r2SCAN predicts that Mn3Co(0001) surface [P6_3/mmc] (5.8 Å thick film) has an electron work function of 4.42 eV. v2-sregTM predicts that the (001) surface of AuAsTe [C2/m] (11.8 Å film) has an electron work function of 4.75 eV.